DFT results

SevenNet-0 (machine-learned potential) predicts that tetragonal CuInSiTe$_{4}$ (I$\bar{4}$) has an isotropic shear modulus μ (Hill approximation) of 8.71 GPa, a Hill-averaged Young's modulus of 23.45 GPa, an elastic stiffness coefficient c$_{11}$ of 31.15 GPa, an elastic stiffness coefficient c$_{12}$ of 20.31 GPa, an elastic stiffness coefficient c$_{13}$ of 22.98 GPa and an elastic stiffness coefficient c$_{33}$ of 36.47 GPa.
PET-OMAD-S (machine-learned potential) gives cubic WSe$_{3}$ (tungsten triselenide) (Pm$\bar{3}$m) (under biaxial strain of +2.4% in the (001) plane, other dimensions fixed) (remark: without LO-TO splitting) a highest optical phonon frequency at Γ of 239 cm^-1.